With vdW-DF3-opt2, we obtain for In2Ga2P2SbAs (space group No. 3) a formation enthalpy of -0.17 eV per atom.
Calculations on HfTiSn (space group No. 107) with DFT-HSE06 yield a formation enthalpy of -0.33 eV per atom.
Calculations on SnGe2Si2 (space group No. 160) with PET-OMAD-S (machine-learned potential) yield a formation enthalpy of 0.09 eV per atom.
Calculations on Ac4Se3SBr4 (space group No. 121) with PET-OMat-S (machine-learned potential) yield a formation enthalpy of -2.14 eV per atom.
With DFT (LDA), we obtain for Zn4Te3Se (space group No. 215) a formation enthalpy of -0.47 eV per atom.
With rVV10, we obtain for NiFeSe2 (space group No. 115) (remark: not the ground state) a formation enthalpy of -0.20 eV per atom.
Calculations on Hg3SSe2 (space group No. 9) with DFT-HSE06 yield a formation enthalpy of -0.29 eV per atom.
Calculations on Pt2CuAs (space group No. 225) with PET-OMat-S (machine-learned potential) yield a formation enthalpy of -0.08 eV per atom.
With r2SCAN+D3(BJ)-ATM, we obtain for VAgGa2 (space group No. 123) a formation enthalpy of -0.09 eV per atom.
With DFT (LDA), we obtain for CaMgGe2Al (space group No. 119) (remark: doubtful: it includes the strain energy of another functional's geometry) a formation enthalpy of -0.41 eV per atom.
With DFT-HSE06, we obtain for La3ZnN (space group No. 123) (remark: doubtful: it includes the strain energy of another functional's geometry) a formation enthalpy of -0.68 eV per atom.
With DFT (LDA), we obtain for HfSe3 (space group P21/m) (remark: doubtful: it includes the strain energy of another functional's geometry) a formation enthalpy of -1.03 eV per atom.